Relaxed structures from a DFT study of O on As's site at the As core of the 90° Shockley partial in BAs (F-43m)

They can include metastable forms and reference structures, such as a clean host or a free molecule. Learned potentials proposed many of the starting structures, and made any amorphous part.

The defect in the dipole's cell (As287B288O, charge -2, net moment 1 μB), relaxed in r2SCAN:
576
Lattice="16.5858 -16.6472 0.0114 18.557 16.6472 -0.0169 0 0 13.5337" pbc="T T T"
As 17.33 -14.207 0.034
B 19.241 -13.495 0.029
As 13.281 -11.457 0.028
As 19.155 -11.423 0.019
B 15.234 -10.744 0.025
B 21.071 -10.699 0.009
As 9.282 -8.694 0.024
As 15.201 -8.661 0.017
As 21.044 -8.644 0.003
B 11.254 -7.972 0.008
B 17.16 -7.967 0.012
As 17.181 -5.89 0.01
B 7.258 -5.174 0.015
B 13.263 -5.178 0.009
B 19.145 -5.2 0.002
As 30.62 -3.193 0.028
As 7.192 -3.081 0.007
As 13.342 -3.089 0.008
As 19.232 -3.126 0.002
B 3.215 -2.43 0.031
B 15.357 -2.414 0.006
As 32.304 -0.375 0.031
As 15.577 -0.339 0.02
B 0.991 0.352 0.047
B 17.564 0.351 0.002
As 29.988 2.348 0.04
As 17.795 2.424 0.006
As 6.494 2.491 0.007
As 12.064 2.559 0.021
B 19.787 3.114 0.005
B 31.927 3.113 0.025
B 14 3.185 0.005
As 25.853 5.105 0.027
As 14.075 5.237 0.003
As 19.891 5.19 0.006
B 27.839 5.826 0.019
B 16.019 5.91 0.002
B 21.876 5.868 0.011
As 16.05 7.971 0.004
As 21.907 7.955 0.009
B 23.877 8.647 0.015
B 12.185 8.666 0.004
B 17.993 8.664 0.003
As 12.17 10.713 0.013
As 17.973 10.735 0.005
As 23.86 10.745 0.008
B 14.096 11.402 0.003
B 19.913 11.432 0.006
As 19.837 13.509 0.01
B 15.929 14.187 0.009
As 2.992 -0.339 0.074
B 30.332 0.277 0.063
B 6.746 0.395 0.081
B 25.828 2.983 0.051
B 11.605 0.575 0.295
B 9.953 0.568 0.991
As 9.328 2.546 1.524
As 10.305 -3.008 1.591
As 24.356 -0.423 1.65
B 7.365 5.98 1.637
As 14.409 -14.219 1.726
B 16.334 -13.503 1.724
As 16.238 -11.43 1.715
As 22.043 -11.391 1.691
B 12.258 -10.789 1.719
B 18.174 -10.73 1.709
As 12.238 -8.677 1.706
As 18.14 -8.658 1.702
As 23.936 -8.633 1.668
B 8.293 -7.972 1.715
B 14.212 -7.971 1.71
B 20.081 -7.958 1.696
B 25.877 -7.973 1.68
As 14.231 -5.876 1.707
As 20.102 -5.893 1.692
As 25.876 -5.936 1.679
As 8.292 -5.844 1.701
B 16.214 -5.193 1.703
B 22.052 -5.209 1.682
B 27.775 -5.195 1.689
B 10.281 -5.128 1.652
As 4.245 -3.105 1.723
As 16.298 -3.112 1.704
As 22.132 -3.143 1.681
As 27.756 -3.106 1.69
B 24.09 -2.492 1.677
B 29.682 -2.477 1.72
B 6.201 -2.366 1.734
B 12.387 -2.353 1.681
B 18.289 -2.426 1.694
As 18.492 -0.352 1.688
As 29.347 -0.437 1.73
B 20.5 0.336 1.664
B 33.235 0.343 1.711
B 14.695 0.368 1.721
As 14.9 2.445 1.698
As 20.75 2.405 1.69
As 3.643 2.456 1.713
B 28.887 2.967 1.726
B 16.863 3.129 1.697
B 22.788 3.063 1.694
B 5.52 3.199 1.689
B 11.178 3.314 1.68
As 28.834 5.104 1.712
As 16.964 5.201 1.694
As 22.863 5.156 1.699
As 11.204 5.319 1.685
B 24.865 5.822 1.722
B 18.928 5.891 1.695
B 13.139 5.951 1.69
As 24.88 7.944 1.707
As 13.154 7.991 1.691
As 18.965 7.968 1.696
B 15.088 8.669 1.694
B 20.925 8.66 1.698
As 15.067 10.725 1.695
As 20.91 10.745 1.699
B 16.991 11.427 1.696
B 22.865 11.453 1.7
As 16.915 13.495 1.697
B 18.829 14.201 1.699
As 18.617 16.293 1.709
As 12.73 -0.281 1.765
B 3.968 0.376 1.776
As 26.78 2.274 1.77
As 6.036 -0.266 1.872
B 26.24 0.32 2.084
As 9.847 -0.236 3.027
B 8.351 3.285 3.246
B 9.406 -2.298 3.292
B 23.359 0.278 3.329
As 8.332 5.309 3.307
As 17.335 -14.205 3.415
B 19.244 -13.491 3.413
As 13.29 -11.449 3.409
As 19.154 -11.424 3.401
B 15.241 -10.741 3.405
B 21.073 -10.716 3.39
As 9.282 -8.689 3.406
As 15.207 -8.66 3.399
As 21.041 -8.659 3.385
B 11.251 -7.956 3.392
B 17.164 -7.967 3.394
B 22.972 -7.97 3.368
As 17.184 -5.891 3.39
As 22.978 -5.93 3.374
As 11.258 -5.837 3.372
B 24.917 -5.295 3.373
B 13.253 -5.16 3.399
B 19.146 -5.199 3.384
B 7.31 -5.114 3.402
As 24.938 -3.275 3.377
As 30.631 -3.179 3.394
As 13.311 -3.063 3.405
As 19.232 -3.127 3.381
As 7.298 -2.975 3.396
B 3.199 -2.434 3.408
B 15.341 -2.406 3.4
B 21.197 -2.444 3.371
As 21.389 -0.372 3.359
As 32.327 -0.366 3.403
As 2.974 -0.341 3.424
As 15.555 -0.331 3.434
B 30.355 0.301 3.36
B 0.999 0.354 3.406
B 11.79 0.399 3.439
B 17.566 0.353 3.401
As 23.737 2.345 3.408
As 17.799 2.426 3.388
As 29.998 2.371 3.403
As 12.026 2.487 3.367
As 6.471 2.561 3.395
B 13.975 3.15 3.385
B 19.792 3.113 3.381
B 31.938 3.122 3.397
As 25.852 5.114 3.437
As 14.062 5.218 3.379
As 19.895 5.192 3.384
B 27.846 5.833 3.405
B 16.012 5.897 3.384
B 21.882 5.873 3.386
B 10.251 5.985 3.366
As 10.251 8.014 3.37
As 16.045 7.962 3.382
As 21.916 7.966 3.387
B 12.185 8.684 3.371
B 17.989 8.658 3.386
B 23.892 8.668 3.393
As 12.17 10.735 3.367
As 17.971 10.73 3.386
As 23.888 10.78 3.389
B 14.099 11.412 3.388
B 19.908 11.428 3.388
As 19.829 13.504 3.388
B 15.94 14.193 3.391
B 26.827 -2.557 3.468
B 25.838 2.988 3.468
B 6.926 0.564 3.697
As 26.556 -0.562 3.814
B 8.571 0.56 4.402
As 9.19 2.527 4.924
As 10.292 -3.007 5.042
As 24.246 -0.552 4.967
B 7.372 5.961 5.025
As 14.406 -14.222 5.111
B 16.333 -13.507 5.109
As 16.236 -11.433 5.1
As 22.039 -11.386 5.089
B 12.285 -10.751 5.099
B 18.171 -10.734 5.094
As 12.254 -8.658 5.086
As 18.135 -8.664 5.087
As 23.938 -8.645 5.055
B 8.29 -7.973 5.097
B 14.222 -7.96 5.089
B 20.074 -7.969 5.078
B 25.874 -7.975 5.073
As 14.239 -5.873 5.084
As 20.088 -5.909 5.076
As 25.875 -5.944 5.076
As 8.291 -5.85 5.091
B 27.809 -5.285 5.093
B 16.219 -5.192 5.082
B 22.029 -5.236 5.067
B 10.275 -5.128 5.07
As 27.802 -3.255 5.115
As 22.087 -3.187 5.067
As 4.226 -3.124 5.092
As 16.306 -3.115 5.081
B 24.02 -2.565 5.059
B 29.672 -2.495 5.088
B 6.16 -2.37 5.087
B 18.294 -2.425 5.073
B 12.338 -2.347 5.119
As 18.499 -0.35 5.079
As 29.529 -0.398 5.076
B 20.479 0.343 5.056
B 33.266 0.343 5.088
B 3.847 0.37 5.131
B 14.579 0.375 5.14
As 14.884 2.445 5.085
As 20.735 2.413 5.076
As 3.638 2.461 5.095
B 16.858 3.124 5.077
B 22.756 3.087 5.073
B 28.971 3.083 5.11
B 5.522 3.216 5.093
B 11.129 3.185 5.053
As 11.175 5.246 5.053
As 16.962 5.199 5.076
As 22.851 5.171 5.082
As 28.885 5.168 5.095
B 24.85 5.849 5.102
B 13.118 5.918 5.066
B 18.928 5.887 5.076
As 13.141 7.974 5.063
As 18.964 7.963 5.077
As 24.873 7.956 5.09
B 15.083 8.65 5.071
B 20.924 8.654 5.08
As 15.068 10.706 5.068
As 20.906 10.737 5.078
B 16.992 11.421 5.077
B 22.858 11.44 5.08
As 16.925 13.492 5.077
B 18.841 14.2 5.085
As 18.653 16.295 5.093
As 5.8 -0.286 5.177
As 12.498 -0.256 5.238
As 27.002 2.342 5.168
B 27.575 0.31 5.317
As 8.677 -0.265 6.407
B 9.136 -2.329 6.667
As 21.406 -0.372 6.731
B 23.425 0.295 6.691
As 23.742 2.361 6.743
B 8.347 3.26 6.658
As 8.323 5.288 6.711
B 10.25 5.953 6.743
As 10.252 7.984 6.745
As 17.333 -14.207 6.805
B 19.243 -13.496 6.799
As 13.288 -11.448 6.795
As 19.154 -11.424 6.787
B 15.239 -10.741 6.793
B 21.07 -10.702 6.777
As 9.282 -8.688 6.792
As 15.203 -8.659 6.784
As 21.041 -8.649 6.771
B 11.255 -7.968 6.775
B 17.161 -7.966 6.78
B 22.976 -7.962 6.751
As 11.271 -5.859 6.755
As 17.179 -5.89 6.776
As 22.986 -5.915 6.757
B 24.931 -5.26 6.768
B 7.258 -5.174 6.782
B 13.263 -5.176 6.776
B 19.141 -5.201 6.769
As 24.964 -3.213 6.77
As 30.644 -3.218 6.763
As 7.191 -3.08 6.774
As 13.342 -3.088 6.774
As 19.222 -3.127 6.768
B 26.906 -2.588 6.829
B 3.218 -2.431 6.8
B 15.355 -2.413 6.771
B 21.189 -2.446 6.755
As 32.365 -0.376 6.778
As 2.998 -0.339 6.849
As 15.575 -0.338 6.784
B 30.419 0.294 6.765
B 1.002 0.352 6.825
B 6.745 0.394 6.848
B 17.56 0.352 6.763
As 17.793 2.425 6.77
As 30.003 2.366 6.806
As 6.493 2.489 6.774
As 12.064 2.559 6.785
B 25.825 3.006 6.8
B 19.783 3.115 6.767
B 31.942 3.121 6.796
B 14 3.186 6.768
As 25.847 5.122 6.786
As 14.074 5.239 6.764
As 19.889 5.191 6.771
B 27.841 5.835 6.782
B 16.019 5.908 6.767
B 21.874 5.87 6.774
As 16.05 7.969 6.766
As 21.906 7.956 6.775
B 12.191 8.645 6.762
B 23.877 8.646 6.783
B 17.994 8.661 6.769
As 12.184 10.681 6.768
As 17.975 10.732 6.769
As 23.86 10.745 6.776
B 14.106 11.38 6.757
B 19.915 11.431 6.773
As 19.841 13.507 6.777
B 15.946 14.179 6.769
As 27.202 -0.594 7.114
B 11.606 0.574 7.061
B 9.953 0.567 7.757
As 9.329 2.544 8.29
As 23.931 -8.648 8.436
B 25.874 -8.003 8.449
B 10.281 -5.128 8.42
As 22.107 -3.152 8.447
As 10.304 -3.008 8.359
B 12.387 -2.353 8.449
As 29.473 -0.557 8.357
As 24.213 -0.411 8.416
B 20.465 0.339 8.433
B 11.179 3.311 8.447
B 7.363 5.969 8.405
As 14.404 -14.223 8.5
B 16.332 -13.506 8.495
As 16.235 -11.434 8.484
As 22.041 -11.397 8.459
B 12.253 -10.793 8.486
B 18.171 -10.733 8.477
As 12.234 -8.68 8.474
As 18.136 -8.662 8.47
B 8.291 -7.974 8.485
B 14.209 -7.973 8.477
B 20.077 -7.963 8.463
As 25.873 -5.977 8.451
As 14.228 -5.878 8.474
As 20.093 -5.898 8.459
As 8.291 -5.845 8.47
B 27.806 -5.328 8.488
B 16.21 -5.195 8.47
B 22.041 -5.219 8.45
As 27.801 -3.308 8.509
As 4.245 -3.106 8.493
As 16.291 -3.114 8.471
B 29.703 -2.583 8.464
B 24.058 -2.496 8.453
B 6.201 -2.367 8.502
B 18.278 -2.426 8.46
As 18.472 -0.351 8.458
As 12.731 -0.28 8.532
B 33.224 0.338 8.488
B 3.97 0.374 8.549
B 14.697 0.369 8.488
As 26.731 2.298 8.539
As 14.899 2.447 8.464
As 20.739 2.408 8.455
As 3.643 2.453 8.482
B 28.87 2.961 8.49
B 16.863 3.129 8.465
B 22.776 3.071 8.456
B 5.519 3.195 8.457
As 28.825 5.102 8.476
As 16.963 5.201 8.461
As 22.857 5.159 8.465
As 11.204 5.315 8.451
B 24.862 5.814 8.493
B 13.142 5.943 8.456
B 18.927 5.891 8.463
As 24.879 7.94 8.477
As 13.158 7.978 8.457
As 18.964 7.967 8.463
B 15.09 8.661 8.458
B 20.925 8.659 8.466
As 15.073 10.714 8.459
As 20.91 10.743 8.467
B 16.994 11.42 8.462
B 22.865 11.452 8.469
As 16.922 13.487 8.462
B 18.833 14.198 8.467
As 18.615 16.289 8.487
As 6.037 -0.267 8.642
B 26.173 0.273 8.61
As 9.848 -0.236 9.795
B 8.351 3.28 10.014
B 22.966 -7.981 10.134
As 22.969 -5.944 10.139
As 11.256 -5.842 10.14
B 24.908 -5.322 10.134
As 24.922 -3.307 10.131
As 19.218 -3.131 10.146
B 21.178 -2.446 10.136
B 9.406 -2.299 10.059
As 21.351 -0.372 10.129
B 23.305 0.294 10.094
As 12.027 2.487 10.136
As 8.331 5.303 10.075
B 10.251 5.974 10.136
As 10.252 7.998 10.142
As 17.332 -14.208 10.185
B 19.242 -13.494 10.181
As 13.273 -11.466 10.177
As 19.151 -11.428 10.168
B 15.23 -10.753 10.173
B 21.07 -10.721 10.157
As 9.277 -8.7 10.175
As 15.199 -8.669 10.167
As 21.036 -8.665 10.152
B 11.246 -7.965 10.161
B 17.158 -7.973 10.162
As 17.178 -5.896 10.158
B 13.25 -5.163 10.167
B 19.139 -5.203 10.151
B 7.31 -5.115 10.171
As 30.645 -3.212 10.174
As 13.309 -3.065 10.174
As 7.299 -2.976 10.164
B 26.826 -2.623 10.183
B 3.197 -2.436 10.177
B 15.339 -2.407 10.169
As 32.26 -0.389 10.152
As 2.97 -0.343 10.195
As 15.553 -0.331 10.206
B 30.206 0.278 10.16
B 0.99 0.351 10.18
B 11.791 0.399 10.207
B 17.562 0.353 10.176
As 23.71 2.349 10.174
As 17.797 2.426 10.158
As 29.948 2.352 10.177
As 6.471 2.558 10.163
B 13.976 3.149 10.154
B 19.791 3.114 10.152
B 31.912 3.099 10.167
As 25.844 5.089 10.214
As 14.062 5.217 10.15
As 19.894 5.193 10.154
B 27.834 5.814 10.177
B 16.012 5.896 10.153
B 21.881 5.873 10.156
As 16.044 7.962 10.153
As 21.915 7.965 10.156
B 12.195 8.644 10.152
B 17.988 8.657 10.155
B 23.892 8.664 10.163
As 12.188 10.674 10.164
As 17.969 10.729 10.156
As 23.888 10.778 10.157
B 14.103 11.385 10.156
B 19.908 11.426 10.157
As 19.827 13.501 10.158
B 15.94 14.178 10.152
B 25.811 2.952 10.267
As 26.545 -0.621 10.412
B 6.928 0.562 10.465
B 8.572 0.559 11.171
As 24.258 -0.562 11.661
As 9.191 2.526 11.693
As 23.936 -8.648 11.823
B 20.072 -7.971 11.845
B 25.872 -7.98 11.84
As 25.872 -5.951 11.84
As 20.086 -5.909 11.842
B 16.216 -5.196 11.85
B 22.029 -5.236 11.829
B 10.274 -5.13 11.837
As 22.079 -3.185 11.822
As 10.292 -3.008 11.81
B 24.012 -2.571 11.803
B 18.294 -2.426 11.844
B 20.487 0.341 11.839
As 20.736 2.413 11.849
B 16.859 3.124 11.848
B 11.129 3.184 11.823
As 11.176 5.244 11.824
As 16.962 5.199 11.846
B 13.119 5.913 11.842
B 18.928 5.887 11.846
B 7.371 5.959 11.792
As 13.143 7.965 11.847
As 18.964 7.964 11.846
B 15.082 8.651 11.845
B 20.924 8.653 11.848
As 20.905 10.736 11.847
B 16.989 11.422 11.847
B 22.857 11.439 11.847
As 14.388 -14.229 11.877
B 16.322 -13.514 11.873
As 16.229 -11.439 11.867
As 22.039 -11.387 11.857
B 12.263 -10.779 11.868
B 18.167 -10.738 11.86
As 12.243 -8.675 11.853
As 18.132 -8.666 11.854
B 8.29 -7.978 11.865
B 14.214 -7.971 11.856
As 8.29 -5.853 11.858
As 14.234 -5.88 11.852
B 27.803 -5.297 11.858
As 27.798 -3.272 11.853
As 4.225 -3.124 11.859
As 16.305 -3.118 11.85
B 29.674 -2.528 11.854
B 6.159 -2.371 11.854
B 12.338 -2.347 11.887
As 29.437 -0.464 11.91
As 18.501 -0.352 11.856
As 5.801 -0.287 11.944
B 33.2 0.335 11.86
B 3.848 0.37 11.896
B 14.578 0.375 11.911
As 14.884 2.445 11.855
As 3.639 2.46 11.862
B 28.912 3.013 11.894
B 22.756 3.085 11.852
B 5.522 3.215 11.859
As 28.854 5.122 11.866
As 22.851 5.169 11.854
B 24.852 5.837 11.876
As 24.874 7.949 11.859
As 15.066 10.708 11.85
As 16.915 13.494 11.853
B 18.832 14.199 11.851
As 18.619 16.29 11.852
As 12.498 -0.256 12.007
As 26.944 2.193 11.987
B 27.414 -0.057 12.174
O 26.868 -0.876 13.19
As 8.678 -0.266 13.174
B 9.136 -2.329 13.434
B 26.873 -2.303 13.427
B 8.348 3.263 13.426
B 22.979 -7.952 13.516
As 11.271 -5.862 13.521
As 22.994 -5.901 13.52
B 24.939 -5.232 13.522
As 24.982 -3.178 13.503
B 21.206 -2.446 13.522
As 21.46 -0.379 13.496
B 23.528 0.29 13.456
As 23.762 2.358 13.518
As 8.323 5.291 13.479
B 10.249 5.959 13.512
As 10.25 7.992 13.516
